DFT results

Q: What does r2SCAN + T-matrix and Boltzmann transport give for Pt on C's site in 4H-SiC (space group P63mc) (4H polytype, quasi-cubic (k) C site, charge +2, no free-carrier scattering, averaged over directions) (remark: this method missed its lab check on dopants that give free carriers; the defect's scattering is probably a little low)?
A: The lattice thermal conductivity (LTC) with 1 × 10^17 defects/cm^3 at T = 300 K is 421 W/m·K, the k_L (300 K, defect conc. 1e18 cm⁻³) is 394 W/m·K, the κ_L at 300 K with 1 × 10¹⁹ defects/cm³ is 291 W/m·K and the lattice thermal conductivity κ_L (300 K, 1e20 defects/cm³) is 116 W/m·K.

Task: estimate the PBEsol (partly with r2SCAN force constants) + T-matrix and Boltzmann transport result for oxygen substituting for phosphorus in zinc-blende BP (space group F-43m, #216) (1 × 10²⁰ cm⁻³ neutral defects, each with 1 unpaired spin) (remark: the same calculation in r2SCAN missed its lab check; leaves out scattering by the defect's spin or reorientation; from a small supercell, whose images affect the defect strongly).
Answer: 300 K lattice thermal conductivity with phonon MFPs boundary-limited to 20 nm 27.7 W/m·K, 300 K lattice thermal conductivity with phonon MFPs boundary-limited to 100 nm 66.6 W/m·K and 300 K lattice thermal conductivity with phonon MFPs boundary-limited to 1000 nm 133 W/m·K

Q: What does PBEsol (partly with r2SCAN force constants) + T-matrix and Boltzmann transport give for sodium substituting for aluminum in 2H-AlN (charge state -2, free-carrier scattering neglected, directionally averaged) (remark: the same calculation in r2SCAN missed its lab check on dopants that give free carriers; the defect's scattering is probably a little low)?
A: The lattice thermal conductivity (LTC) with 1 × 10^17 defects/cm^3 at T = 300 K is 312 W/m·K, the k_L (300 K, defect conc. 1e18 cm⁻³) is 307 W/m·K, the κ_L at 300 K with 1 × 10¹⁹ defects/cm³ is 271 W/m·K, the lattice thermal conductivity κ_L (300 K, 1e20 defects/cm³) is 159 W/m·K and the κ_L at 300 K with 1 × 10²¹ defects/cm³ is 58.7 W/m·K.

Task: estimate the PBEsol (partly with r2SCAN force constants) + T-matrix and Boltzmann transport result for Sn on In's site in bixbyite In2O3 (space group Ia-3) (S6-symmetric In site, charge +1, no free-carrier scattering, 1e20 defects/cm³) (remark: the same calculation in r2SCAN missed its lab check on dopants that give free carriers).
Answer: κ_L (300 K, defect mass perturbation only) 12.8 W/m·K

Task: estimate the PBEsol (partly with r2SCAN force constants) + T-matrix and Boltzmann transport result for aluminum at an interstitial site in cubic BN (space group F-43m, #216) (defect charge +3, carrier-phonon scattering not included) (remark: the same calculation in r2SCAN missed its lab check on dopants that give free carriers; the defect's scattering is probably a little low).
Answer: lattice thermal conductivity (LTC) with 1 × 10^17 defects/cm^3 at T = 300 K 864 W/m·K, k_L (300 K, defect conc. 1e18 cm⁻³) 829 W/m·K, κ_L at 300 K with 1 × 10¹⁹ defects/cm³ 631 W/m·K, lattice thermal conductivity κ_L (300 K, 1e20 defects/cm³) 293 W/m·K and κ_L at 300 K with 1 × 10²¹ defects/cm³ 105 W/m·K

Task: estimate the r2SCAN + T-matrix and Boltzmann transport result for arsenic substituting for aluminum in corundum (Al2O3) (defect charge -2, As in a relaxed off-site position, scattering by free carriers excluded, 1e20 defects per cm³, mean over crystal directions) (remark: this method missed its lab check on dopants that give free carriers).
Answer: κ_L (300 K, defect mass perturbation only) 33.8 W/m·K

Task: estimate the r2SCAN + T-matrix and Boltzmann transport result for P on As's site in zinc-blende InAs (space group F-43m) (neutral, 1e20 defects/cm³) (remark: this method missed its lab check; the host's gap nearly or wholly closes in this functional).
Answer: κ_L (300 K, defect mass perturbation only) 22.5 W/m·K and κ_L (300 K, defect IFC perturbation only) 23.6 W/m·K

Q: What does PBEsol (partly with r2SCAN force constants) + T-matrix and Boltzmann transport give for zinc at an interstitial site in β-N4Si3 (charge state +2, free-carrier scattering neglected, directionally averaged) (remark: the same calculation in r2SCAN missed its lab check on dopants that give free carriers; the defect's scattering is probably a little low; this method makes the pure crystal's conductivity far too high; rough, as an atom is too loosely held to be harmonic)?
A: The lattice thermal conductivity (LTC) with 1 × 10^17 defects/cm^3 at T = 300 K is 163 W/m·K, the k_L (300 K, defect conc. 1e18 cm⁻³) is 161 W/m·K, the κ_L at 300 K with 1 × 10¹⁹ defects/cm³ is 150 W/m·K, the lattice thermal conductivity κ_L (300 K, 1e20 defects/cm³) is 105 W/m·K and the κ_L at 300 K with 1 × 10²¹ defects/cm³ is 41.3 W/m·K.